DFT results

## Ru7IrO16(001) (#71), Ru2O4-terminated, with Ru2O4 and Ru2O4 beneath
r2SCAN results
electron work function: 4.43 eV